{"formula": "hexagonal Hf-Pt-Al compound Hf6PtAl2", "sg": "P-62m, hexagonal", "xc": "DFT-r2SCAN", "elastic constant (C11) [GPa]": 221, "elastic constant (C12) [GPa]": 96.3, "elastic constant (C13) [GPa]": 81.8, "elastic constant (C33) [GPa]": 212, "elastic constant (C44) [GPa]": 81.3}
{"formula": "tetragonal Ca-Ta-V-Ir compound CaTaVIr2", "sg": "I-4m2, tetragonal", "xc": "DFT-r2SCAN", "colour CIELAB (L*)": 73, "colour CIELAB (a*)": -1, "colour CIELAB (b*)": 3, "colour CIELAB (C*)": 3}